DFT results

| crystal | space group | case | theory | DOS within ~0.2 eV of E_F [states/eV per atom] |
|---|---|---|---|---|
| tetragonal SnInMg2Sr | I4mm, tetragonal | (100) surface, 11.7 Å slab | DFT-PBEsol | 0.335 |
| hexagonal Al2GaLa2Ge | P-6m2, hexagonal | - | DFT-r2SCAN | 0.405 |
| orthorhombic GaZnSr | Imm2, orthorhombic | - | HISS | 0.323 |
| tetragonal Co2RhNb2 | P4/mbm, tetragonal | (100) surface, 13.5 Å slab | BEEF-vdW | 0.969 |